Calculated properties

Crystal; Symmetry; Case; Functional; Remark; Result
a-SiO2 with a surface OH coverage of 4.1 per nm²; -; "reaction [C4H9O3P]H* + Hf(NEtMe)4 → [C4H9O3P]Hf(NEtMe)3* + HNEtMe (Hf(NEtMe)4 = tetrakis(ethylmethylamido)hafnium) at a full inhibitor layer of butylphosphonic acid (bound by BuPO3H2 + OH* → PC4H10O3* + H2O; 3.4 per nm²), less one molecule per cell,, 1.45 nm² cell, gas at 10 Pa"; transition-state theory on HSE06-D3(BJ)//r2SCAN+rVV10; "not checked against measurements; a chelated product may be lower; an upper limit; one patch of a glass that a learned potential made; the slab has a lower form; with estimated vibrations"; "log10 of the site-normalized net reaction rate in s⁻¹ at 150 °C, with competing channels neglected 4.1; log10 of the site-normalized net reaction rate in s⁻¹ at 250 °C, with competing channels neglected 4.1; log10 of the site-normalized net reaction rate in s⁻¹ at 350 °C, with competing channels neglected 4.0"
amorphous HfO2 and amorphous SiO2 between TiN(001) electrodes with 1.7 more O per nm²; -; "O atom (bonded to 2 Si at 1.66 to 1.68 Å and 1 Ti at 2.41 Å; 2.3 Å into the amorphous SiO2 from the electrode's outer plane) in a stack"; r2SCAN ΔSCF; "atoms' shifts narrowly missed their lab check; one small model of the interface; the oxide's binding energies are probably too high"; binding energy of the oxygen 1s core level from the Fermi energy, calibrated using one experimental line 533.08 eV
anatase titania; -; oxygen–titanium divacancy, charge -2, atom: O with 2 Ti at 1.82 Å, 2.0 Å from the defect; r2SCAN meta-GGA; HSE06 may give another structure; "ground-state Bader charge of O -1.00 e; O Bader charge variation ΔQ with respect to the perfect lattice 0.16 e"
SiO2/Si0.5Ge0.5(001) strained to Si; -; Si dangling bond (backed by two Si and one Ge, a centre of the Pb family) near the interface, 0.9 Å into the Si0.5Ge0.5 from interface 1, total charge +1, reaction: Si-H + H in a bond of the channel → bare Si + H2; r2SCAN meta-GGA; "one path at one site in one model; the same calculation in HSE06 missed its lab check"; "ΔE of the initial state vs. lone neutral DB, free H2 and one hole at E_VBM(Si0.5Ge0.5) 0.07 eV; transition-state energy relative to an isolated neutral dangling bond, gas-phase H2 and a hole at the valence-band maximum of Si0.5Ge0.5 1.16 eV"
Si(110):H with one H on every top-layer Si atom, after uptake of 1.6 HCl per nm²; -; removal of one surface atom as SiCl2(g), 1.25 nm² cell; HSE06//r2SCAN+rVV10; "not checked against measurements; a rebuilt layer, which a real surface needn't reach; an upper bound"; ΔE_rem (minimum over sites found, any ligands supplied by the surface) 1.54 eV
Pca2₁ ZrO2 with Y on 12.5% and Nb on 12.5% of the cation sites; -; stress-free, one quasi-random Zr24Y4Nb4O64 cell, uniform polarization reversal with oxygen crossing the cation planes, through Pbcm; r2SCAN meta-GGA; "the same calculation in r2SCAN+rVV10 missed its lab check; real films switch at far lower fields"; "intrinsic coercive field from max. dE/dP along the path, forward switching 14.0 MV/cm; homogeneous-switching coercive field from the path's steepest slope, backward 14.2 MV/cm"
one Cs atom on a perfect, vacancy-free 1H-MoTe2 ML sheet (freestanding); -; -; HSE06+rVV10 on r2SCAN+rVV10 geometries; the same calculation in r2SCAN+rVV10 missed its lab check; "E_b at the lowest-energy site, relative to the free atom (positive = bound) 1.83 eV; ΔE_TS for atom permeation, referenced to the gas-phase atom 4.89 eV"
beta-trisilicon tetranitride; P63/m; hafnium replacing silicon adjacent to the oxygen interstitial, charge -2, C1 but nearly Cs symmetry, atom: the defect's O, with 1 Si and 1 Hf as neighbours; r2SCAN meta-GGA; -; Si–O–Hf bond angle 132 degrees
elementary step SiH2OH* + * → SiH2* + OH* on Mo(321); -; -; RPBE//rev-vdW-DF2; not checked against measurements; ΔE_rxn (species adsorbed separately) -0.62 eV
surface reaction CN(ads) → C(ads) + N(ads) on Rh(111) with 6.0 preadsorbed N atoms per nm²; -; 1.01 nm² cell; rev-vdW-DF2; "not checked against measurements; the layer rearranges into a lower form than its reference; the layer has a lower arrangement that the search missed"; ΔE_rxn (species adsorbed separately) 0.62 eV
gaseous XeF3⁻; -; singlet, anion of: xenon trifluoride; ωB97X-D3(BJ); -; "net Hirshfeld charge on the Xe atom 0.44 e; least positive Hirshfeld partial charge among the fluorine atoms -0.70 e; Hirshfeld charge of the most positive fluorine atom -0.33 e"
GaN; P63mc; Se on N's site at the extrinsic stacking fault on (0001), charge +1; HSE06 on r2SCAN geometries; not checked against measurements; "dopant segregation energy at the site closest to the fault plane, taken from the side of the polar fault with the lower dopant energy, negative values meaning segregation is favored 0.117 eV; dopant segregation energy at the most favorable site near the fault, taken from the side of the polar fault with the lower dopant energy, negative values meaning segregation is favored -0.040 eV"
bare Pt(111); -; "reaction Hf(NMe2)4 → Hf(NMe2)3* + NMe2* (Hf(NMe2)4 = tetrakis(dimethylamido)hafnium) at a full inhibitor layer of acetylacetone (enol) (bound by Hacac → C5H7O2* + ½ H2; 2.4 per nm²), 1.67 nm² cell"; r2SCAN+rVV10; "not checked against measurements; from a constrained structure, not a true saddle; other bonds change too; the inhibitors move aside, over an unknown barrier"; "saddle-point energy relative to the isolated reactants 0.51 eV; energy barrier with respect to the adsorbed state 1.38 eV; ΔE‡ shift of the TS level by the inhibitor (inhibited − uninhibited, best site on each) 3.89 eV"
LaAlO3 glass; -; reaction La-O + HF → La-F + H-O of one molecule with one La-O bond, at one 2.59 Å bond picked as typical, with the attacked La bonded to 7 O, and the leaving O to 1 Al and 3 La at angles of 92°, 99° and 102° to the bond; r2SCAN on r2SCAN+rVV10 geometries; "the same calculation in r2SCAN+rVV10 missed its lab check on reaction energies; a learned potential made the glass; other bonds change too; the search is unsure in glasses with a metal; the molecule falls apart with no barrier"; Δ_rE relative to the infinitely separated molecule and glass, negative if exoergic -0.48 eV
Ca4Rh3H12; Im-3m; r2SCAN structure; DFT (PBEsol); -; ρ₀λ figure of merit in the constant-mean-free-path approximation 17.9 ×10⁻¹⁶ Ω m²
Al; Fm-3m; interstitial H at the coherent twin boundary on (111); PBEsol on rescaled r2SCAN geometries (VASP); not checked against measurements; E_seg at the most favorable fault site, negative for attraction to the fault -0.044 eV
reaction HCl* → Cl* + H* on Si-terminated CoSi2(111) precovered with 5.4 SiCl per nm²; -; 1.12 nm² cell; harmonic transition-state theory on RPBE//rev-vdW-DF2; -; "lg(k_rev/s⁻¹) at 300 °C, site-normalised, unit coverages 7.5; log10(reaction probability per collision from the gas) at 300 °C, site blocking by the layer ignored -5.6"
C2H4/InP(110), clean surface; -; coverage 0.68 per nm², intact; r2SCAN+rVV10; -; "q_ads (Bader, net) 0.04 e; vacuum level shift ΔE_vac due to adsorption -0.33 eV"
gaseous SnH3(OMe)⁺; -; doublet, cation of: trihydrido(methoxo)tin; ωB97X-D3(BJ); -; "net Hirshfeld charge on the Sn atom 0.69 e; q_Hirshfeld of each terminal H on the central Sn -0.01 e; total Hirshfeld charge of the OCH₃ ligand 0.36 e; Hirshfeld spin population on the Sn atom 0.01; Hirshfeld N_α − N_β for each terminal H on the central Sn 0.01; Hirshfeld spin pop. on OMe 0.97"
acid hydrolysis of the Si–O bond in the SiO2 cluster model Si(OSiH3)(OH)2-OSiH3 by aqueous H3O⁺; -; 3 further explicit waters, etchant at 1 mol/L, associative path; ωB97M-V/SMD//B3LYP-D4; "this method missed its lab check; probably too high, as the hydronium must stay beside the bond"; "electronic complexation energy (reactant complex minus separated reactants) -37.8 kJ mol⁻¹; electronic energy ΔE of the first TS (formation of the silicon-oxygen bond) with the isolated reactants as zero 8.0 kJ mol⁻¹; electronic energy of formation of the first intermediate (adduct) from the isolated reactants 2.9 kJ mol⁻¹; electronic energy of TS2 (H transfer) relative to the separated reactants 14.4 kJ mol⁻¹; relative electronic energy of the second intermediate (adduct, separated reactants set to zero) 8.8 kJ mol⁻¹; ΔE_el(TS3, Si–O cleavage + H transfer) vs. separated reactants 19.2 kJ mol⁻¹"
neutral Fe atom interacting with a neutral Rh atom in vacuum; -; lowest electronic state found, relative to the separate atoms; scalar-relativistic LDA; not checked against measurements; interaction energy at a separation of 2 Å -5.111 eV
Hf0.5Zr0.5O2 with the monoclinic P21/c structure and dual cation substitution by Y (12.5%) and Ta (12.5%); -; stress-free, one quasi-random Hf12Zr12Y4Ta4O64 cell; r2SCAN+rVV10; -; "mean BEC of Y 3.94 e; mean BEC of Hf 5.21 e; mean BEC of Zr 5.27 e; mean BEC of Ta 6.25 e; mean BEC of O -2.60 e"
gaseous Cr(CO)2; -; name: dicarbonylchromium; ωB97M-V//ωB97X-D3(BJ); spin-contaminated; energy of the relaxed cation relative to the cation at the neutral geometry -0.41 eV
a-HfO2 with a surface OH coverage of 6.7 per nm²; -; "reaction O-H* + Hf(OtBu)4 → O-Hf(OtBu)3* + tBuOH (Hf(OtBu)4 = tetrakis(tert-butoxo)hafnium) at a full inhibitor layer of butylphosphonic acid (bound by BuPO3H2 + OH* → PC4H10O3* + H2O; 3.3 per nm²), 1.19 nm² cell"; ωB97M-V//r2SCAN+rVV10; "not checked against measurements; crowded by its periodic images; from a constrained structure, not a true saddle; one patch of a glass that a learned potential made; other bonds change too"; energy barrier with respect to the adsorbed state 6.64 eV